P1 Sc4 Se3 (space group Pm3̄m, #221), (111) biaxial strain, ε = +2% / DFT (LDA) / volume 19.1 Å^3/atom